* cubic yttrium sesquioxide, yttrium-site silicon (Si$_{\mathrm{Y}}$), Y sublattice position coordinated by 6 O atoms, mean separation 2.28 Å, total spin magnetization 1 μB (charge state 0), 0 μB (charge state -1), metastable state of the -1 defect: hybrid DFT (HSE06) (remark: one charge is never the lowest (negative U); the host itself traps this carrier about as well) trap level E$_{t}$ − E$_{v}$ (1-/0) 5.58 eV, trap depth E$_{c}$ − E$_{t}$ (1-/0) 0.08 eV
* fluorinated (111) surface of cubic bixbyite In$_{2}$O$_{3}$, 3.4 F atoms/nm², ligand transfer F* + SiCl2(CH3)2 → Cl* + SiFCl(CH3)2, which hands Cl to a top In atom (originally bonded to 3 O and 3 F), 1.78 nm² surface cell: rev-vdW-DF2//r2SCAN+rVV10 (remark: r2SCAN+rVV10 missed its lab check on barriers; the reagent may bind far more strongly at the surface's O) activation barrier relative to the adsorbed state 0.84 eV
* rutile germanium(IV) oxide, oxygen-site nitrogen (N$_{\mathrm{O}}$), total spin moment of 0 μB in the +3 charge state and 1 μB in the +2 charge state: hybrid DFT (HSE06) (remark: it has rearranged away from the named sites; one charge is never the lowest (negative U); the same atoms are lower as another defect) generalised configuration coordinate offset ΔQ between the +3 and +2 charge states 5.18 amu^½ Å, ΔR$_{max}$ between charge states +3 and +2 0.66 Å
* the reaction Ni(CH2CHCH2)(Cp)* → Ni(CH2CHCH2)* + (Cp)* on Si-terminated NiSi2(111) precovered with 2.6 N(CH3)2 per nm², 1.15 nm² cell: harmonic transition-state theory on RPBE//rev-vdW-DF2 (remark: may be too fast, as any rise to the separated fragments isn't counted; the reactant is unbound in this method, so this means little) log10 k$_{fwd}$ (s⁻¹) at 200 °C 7.9, log10 k$_{fwd}$ (s⁻¹) at 300 °C 8.9, log10 k$_{fwd}$ (s⁻¹) at 400 °C 9.5
* an adatom of Ni on free-standing monolayer GeS (puckered): rev-vdW-DF2 (remark: the same atoms are lower as another defect; such values missed their lab check) trap level E$_{t}$ − E$_{v}$ (0/1+) -0.14 eV, trap depth E$_{c}$ − E$_{t}$ (0/1+) 1.80 eV, (+1/0) charge transition level relative to the vacuum level -5.30 eV, trap level E$_{t}$ − E$_{v}$ (1-/0) 1.32 eV, trap depth E$_{c}$ − E$_{t}$ (1-/0) 0.33 eV, (0/-1) charge transition level relative to the vacuum level -3.83 eV
* N_O defect near the interface between amorphous Al$_{2}$O$_{3}$ and the amorphous InGa$_{3}$Zn$_{2}$O$_{8}$ beneath it, interface 1, depth 0.7 Å into a-Al$_{2}$O$_{3}$, 3 aluminum neighbors: hybrid DFT (HSE06) (remark: one site in one model; includes a wider rearrangement of the stack; not converged with the cell's size; this method missed its lab check; includes rebonding) mass-weighted structural difference between the equilibrium geometries in charge states +1 and 0 14.3 amu^½ Å
* 4H-carborundum, silicon-site titanium neighboring the carbon self-interstitial (Ti$_{\mathrm{Si}}$–C$_{\mathrm{i}}$), 4H polytype, charge +1, spin 1/2, on the quasi-cubic site of Si, about Cs symmetry, nucleus: Si with 4 C at 1.84 to 1.89 Å, 3.26 Å from the atom with the most spin, mean of 2 alike: PBEsol on HSE06 geometries (remark: this charge is never the stable one) Voronoi spin population of the atom 0.004 electrons
* thermal ALD of Ni on Ni(111) from Ni(dmap)2, then AlH3(N(CH3)3), doses: 10 Pa for 2 s then 100 Pa for 10 s, with 5 s purges, dmap: 1-dimethylamino-2-propoxide: a mean-field microkinetic model on r2SCAN+rVV10//rev-vdW-DF2 (worse than guessing on published processes) (remark: this model missed its lab check; the model has no sink for the precursor's carbon, so any that stays limits growth; no growth of Ni, with solid Al2O3 favoured; that may be false, as this functional puts deposition too far uphill; the co-reactant alone keeps depositing its own metal) net Ni GPC at 100 °C 0.00 atoms/nm²
* isolated Mo atom adsorbed on W(110) covered by two pseudomorphic Pd overlayers: DFT (PBEsol) (remark: not checked against measurements; a lower site may have been missed; the adatom is metastable, as it's lower once it enters or rearranges the surface; it may sink or react before it hops; probably depends on the cell's size; the added element's arrangement is assumed) hopping barrier along the easiest diffusion direction 0.538 eV
* monoclinic ZrO2 (space group P21/c), Ge on Zr's site next to La on Zr's site, charge 0, spin 1/2, about C1 symmetry, nucleus: Zr with 7 O at 2.02 to 2.37 Å, 2.13 Å from the atom with the most spin: DD-PBE0 on HSE06 geometries (remark: a lower, rearranged state exists) e²qQ/h (⁹¹Zr) -42.2 MHz, Voronoi spin population of the atom -0.017 electrons
* reaction Al(Me-amd)Cl2* → AlCl2* + Me-amd* on Al/Cu-terminated θ-CuAl2(101), Me-amd: N,N'-dimethylacetamidinate: optB88-vdW//rev-vdW-DF2 (remark: the same calculation in rev-vdW-DF2 missed its lab check; the top lies below the separated reactants or products) intrinsic activation energy of the surface step, from the adsorbed reactant 0.29 eV, transition-state level on the energy profile, with the gas-phase reactant as zero -1.33 eV
* amorphous-phase Ga$_{2}$O$_{3}$, O atom (bonded to 4 Ga; 3.67 Å from the defect) at interstitial H (charge -1; as a hydroxyl; nearest metals Ga at 2.4 Å, Ga at 2.5 Å, Ga at 2.7 Å, Ga at 3.3 Å and Ga at 3.3 Å): DFT (r2SCAN) (remark: not checked against measurements; a learned potential made the glass; metals trap two of the electrons; includes a lasting rearrangement of the glass; without the cell's charged background, about 0.2 eV higher per unit of positive charge; with the core hole its sign may differ) initial-state O 1s core-level binding energy shift relative to the O average in the defect-free film 0.07 eV, initial-state O 1s core-level shift (CLS) from the same atom's binding energy in the pristine structure -0.23 eV